Simulation summary

[r2SCAN+rVV10] bare Ir(111), surface Ir atom (bonded to 9 Ir, and to Cl of the adsorbate; level with the adsorbate-free surface's top heavy atom; one of 3 alike) beside reacted HCl (split into Cl (on Ir) and H (on Ir)), coverage 0.98 per nm² (remark: other products may be lower): lower end of the Ir–Ir bond-length range = 2.63 angstrom, maximum Ir–Ir bond length = 2.80 angstrom, surface–adsorbate Ir–Cl bond length = 2.48 angstrom